Computed values

## Hg4MgSeTe4 (space group No. 44)
mBEEF results
theoretical band gap: 0.00 eV

## Cs4BiSbO5 (space group Cm)
HSE06 results
theoretical band gap: 3.81 eV